DFT results

We ran r2SCAN+rVV10 on tris(acetylacetonato)iridium adsorbed on bare Ru(0001) (1.57 nm² cell) (remark: crowded by its periodic images; the adsorbed molecule has a nearly broken bond) and found that its shortest distance from the molecule's Ir to the surface's Ru is 2.57 Å, its shortest distance from the molecule's O to the surface's Ru is 2.08 Å, its shortest distance from the molecule's C to the surface's Ru is 2.20 Å, its elongation of the molecule's most stretched Ir-O bond on adsorption is 108 % and its net Bader charge of the adsorbed molecule is -1.20 e.